Crystal & Symmetry & System & Functional & Remark & Result \\
\hline
clean Ru(0001) surface after uptake of 7.9 I atoms/nm² & - & periodic surface cell, 0.76 nm² in area & r2SCAN+rVV10 & from a provisional projection & mean ICOHP in the starting surface of the ruthenium–ruthenium back bonds that remain intact, surface Ru subsequently bonded to 1 added I -1.57 eV; mean ICOHP of the intact Ru–Ru back bonds after modification, for surface Ru bonded to 1 added I -1.53 eV \\
Al₇BN₈ & Cm, no. 8 & Mnᵢ, alloy with ordered site occupancies & hybrid DFT (HSE06) & - & nearest-neighbour distance dNN of Mn (neighbour: N), charge +3 1.95 Å; nearest-neighbour distance dNN of Mn (neighbour: N), charge +2 1.90 Å; nearest-neighbour distance dNN of Mn (neighbour: N), charge +1 1.92 Å; nearest-neighbour distance dNN of Mn (neighbour: B), charge -1 1.71 Å \\
Ga at the Σ3 (111)[1-10] symmetric tilt grain boundary in bcc Mo & - & substituting on the most compressed Mo site, one solute atom per 0.69 nm² & DFT (r2SCAN) & this method missed its lab check & solute segregation energy, referenced to a substitutional site in bulk Mo (negative values favour segregation) -0.60 eV \\
HZO & Pc, no. 7 & Si_{Hf}-Si_{Hf}, polar orthorhombic phase, Hf and Zr in alternate (001) planes, charge -1, spin 1/2, about C1 symmetry, nucleus: Si with 4 O at 1.66 to 1.70 Å, part of the defect, 3.55 Å from the atom with the most spin & DD-PBE0 on HSE06 geometries & this charge is never the stable one & atomic spin population (Voronoi partitioning) 0.001 electrons \\
the gas-phase ligand exchange Ga(C2H5)2F + Zn(C2H5)2 → Ga(C2H5)3 + Zn(C2H5)F & - & - & r2SCAN-D4//ωB97X-D3(BJ) & not checked against measurements & heat of reaction ΔH at 298 K 15.5 kJ mol⁻¹ \\
Si(100)-(2×1):Cl with Cl–Si–Si–Cl dimers & - & Al atom (in C6H18AlN3; bonded to 3 N, and to Cl of the surface) of reacted Al(NMe2)3 (turned into C6H18AlClN3 (with Cl from the slab, on Si)), surface coverage 0.85 nm⁻² & HSE06 ΔSCF on r2SCAN+rVV10 geometries & not checked against measurements; other products may be lower & core-level Al 2p3/2 binding-energy shift (relative to Al bonded to 3 N in gaseous Al(NMe2)3) -0.58 eV \\
Zn on Si's site near the interface of pseudomorphic Si0.75Ge0.25 on Si(001) & - & site with 4 bonded Si neighbours, 2.0 Å into Si from interface 1 & hybrid DFT (HSE06) & one site in one model; a charge may be bound only by the small cell; this method missed its lab check & isotropic Si-29 hyperfine coupling constant of the atom with the largest spin density, charge state +1 -81.1 MHz \\
m-zirconium dioxide & - & Hᵢ-Mg_{Zr}, charge 0, spin 1/2, about C1 symmetry, nucleus: O with 1 H at 1.74 Å, 2 Zr at 2.07 to 2.12 Å and 1 Mg at 2.11 Å, 2.7 Å from the atom with the most spin & hybrid DFT (HSE06) & this charge is never the stable one & site-projected net spin of p character (PAW sphere) 0.030 electrons \\
the reaction Al(dmap)(CH3)2* → Al(CH3)2* + dmap* on Al-terminated NiAl(100) & - & dmap: 1-dimethylamino-2-propoxide & optB88-vdW//rev-vdW-DF2 & this method puts whole depositions too far uphill & reaction energy relative to isolated adsorbed species, without coadsorbate interactions -0.07 eV \\
entrance-channel complex of the gas-phase GeH₃Cl + AlH₃ → GeH₄ + AlH₂Cl exchange reaction & - & singlet spin state & PBE0-D3(BJ)//ωB97X-D3(BJ) & not checked against measurements & enthalpy change from the free reactants at 298 K -44.3 kJ mol⁻¹ \\
ruthenium monosilicide & Pm3̄m, no. 221 & Be impurity, chemical potentials bounded by the elemental phases or spontaneous vacancy formation, competing compounds not considered & PBEsol on r2SCAN geometries & not checked against measurements & Q_int (equilibrium, Ru-rich, from the most stable site) 5.93 eV; Q_int (equilibrium, Si-rich, from the most stable site) 5.01 eV \\
Hf-site Zn near the a-HfO₂/a-InGaZnO₄ interface & - & site 2.6 Å deep on the a-HfO₂ side of interface 2, coordinated by 6 O, EF = E_VBM(a-InGaZnO₄), μ_Zn and μ_Hf from bulk hcp Zn and hcp Hf & hybrid DFT (HSE06) & one site in one model; includes a wider rearrangement of the stack; not converged with the cell's size; a hybrid's energy for a metal is a doubtful reference; not checked against measurements & formation energy of the +2 charge state 6.63 eV; formation energy of the +1 charge state 7.15 eV \\
InGaZnO₄ with an amorphous structure & - & reaction In-O + HF → In-F + H-O of one molecule with one In-O bond, bond length 2.15 Å (representative site), attacked In bonded to 5 O, leaving O bonded to 1 Ga, 1 Zn and 2 In, angles to the bond 105°, 106° and 120° & rev-vdW-DF2 on r2SCAN+rVV10 geometries & the same calculation in r2SCAN+rVV10 missed its lab check on reaction energies; a learned potential made the glass; other bonds change too; the search is unsure in glasses with a metal; the molecule falls apart with no barrier; the attacked bond doesn't fully break & energy change on reaction, starting from the free gas and the gas-free glass (negative when favoured) 0.27 eV \\
breaking of the Ga-O bond in a cluster model of Ga₂O₃, GaCl₂(H₂O)-OGa(OH)₂(H₂O), on reaction with HF₂⁻ in the aqueous phase & - & 3 addl. explicit H2O, 1 M etchant, alt. path (not lowest found), ligand association at the metal first & ωB97M-V/C-PCM//B3LYP-D4 & this method missed its lab check; the metal has fewer neighbors than in many solids, so may react far more easily than its film; the metal may hold too few waters; ωB97M-V's barriers on metals are below measured ones; forms with a further bridge, which can be much lower, were left out & free energy of activation ΔG_act (25 °C, max. rise from reactants or any prior minimum) 48.8 kJ mol⁻¹ \\
the reactant complex of the gas-phase abstraction Rh(EtCp)(CO)2 + O → Rh(cyclo[C(CH2CH2)CHCHCHCH])(CO)2 + OH & - & triplet & PW6B95-D3(BJ)//ωB97X-D3(BJ) & not checked against measurements & enthalpy change from the free reactants at 298 K -64.8 kJ mol⁻¹ \\
amorphous InGaO_x (In/Ga = 3/1) & - & Ga atom (bonded to 5 O; 2.88 Å from the defect) at interstitial H (charge -1; as H on metal; nearest metals Ga at 1.7 Å, In at 2.3 Å, Ga at 2.9 Å, Ga at 3.2 Å and In at 3.3 Å) & LAK on r2SCAN geometries & such values missed their lab check; a learned potential made the glass; usually not the lowest form at this charge; the sign means little, as η is near 1 & ⁷¹Ga QCC (C_Q) -11.8 MHz \\
a-In–Ga–Zn–O with cation ratio In:Ga:Zn = 10:1:1 & - & O atom (of a hydroxyl; neighbours In at 2.10 Å (which has 6 O), In at 2.26 Å (6 O), In at 2.32 Å (5 O); H at 0.975 Å; 0.98 Å from the defect) at two interstitial H from a split H2 (charge 0; as one H on metal and a hydroxyl; the metals nearest to either H are In at 1.9 Å, In at 2.0 Å, In at 2.5 Å, In at 2.6 Å and In at 2.7 Å) & HSE06 on r2SCAN geometries & such values missed their lab check; a learned potential made the glass & C_Q (e²qQ/h) of ¹⁷O -5.43 MHz; electric-field-gradient (EFG) asymmetry η 0.10 \\
HfO2 & Pca21 & Zr on Hf's site, charge -1, spin 1/2, about C1 symmetry, nucleus: O with 2 Hf at 2.02 to 2.07 Å and 1 Zr at 2.16 Å, 2.16 Å from the atom with the most spin & PBEsol on HSE06 geometries & the electron may be partly the host's own & ¹⁷O Fermi contact term 3.32 MHz; ¹⁷O anisotropic HFCC A_aniso (A∥ = A_iso + 2A_aniso) -1.39 MHz; e²qQ/h for ¹⁷O 1.22 MHz; atomic spin population (Voronoi partitioning) 0.035 electrons \\
gas-phase dissociative ionization e⁻ + InH(NMe2) → InH + NMe2⁺ (rearranged) + 2 e⁻ & - & - & ωB97M-V//ωB97X-D3(BJ) & not checked against measurements & minimum energy thermochemically required for the reaction at 0 K 6.80 eV \\
an O vacancy with added NH near the interface of amorphous HfO2 on amorphous In2O3 & - & 0.0 Å into the amorphous HfO2 from interface 1 & DFT (r2SCAN) & one site in one model; a lower state of another sort isn't counted; a lower structure may be missing; the passivant doesn't stay bonded at the defect; the defect moves or rebonds away from this site; its depth differs with its charge; not checked against measurements & binding energy relative to an isolated NH radical (positive if bound) with the Fermi level at the valence band maximum of amorphous In₂O₃ 4.97 eV; energy required to remove the bound NH as a free radical with the electron chemical potential at mid-gap of amorphous In₂O₃ 3.28 eV \\
substitutional Ir replacing one Ti atom at a depth of 0.2 Å beneath the TiN(100) surface & - & - & BEEF-vdW on rescaled rev-vdW-DF2 geometries & the same calculation in rev-vdW-DF2 missed its lab check on pure metals & ΔE_sub (Ir from Ir(s), Ti to Ti(s)) 5.25 eV; E_seg (vs. equivalent site 4.2 Å deep, negative when this site is preferred) -1.44 eV \\
cubic BN (F-43m) with Si on 1.56% of the B sites (1.3×10²¹ cm⁻³) & - & periodic array of neutral dopants, at the undoped r2SCAN lattice, no spin-orbit coupling & TASK on r2SCAN geometries & not checked against measurements & free electrons per dopant 1 \\
gaseous SbCl4 & - & name: antimony tetrachloride & binary-encounter-Bethe (BEB) theory on G0W0 levels//ωB97X-D3(BJ) & this method missed its lab check & peak electron-impact total ionization cross section (TICS) 17.7 Å² \\
wurtzite aluminum nitride & - & Zn_{Al}-Hf_{Al}, charge -1, spin 1/2, about Cs symmetry, nucleus: Al with 4 N at 1.89 to 1.93 Å, 2.99 Å from the atom with the most spin, mean of 2 alike & DD-PBE0 on HSE06 geometries & - & aluminum-27 nuclear quadrupole coupling eQV_zz/h -1.42 MHz; atomic spin population (Voronoi partitioning) 0.121 electrons \\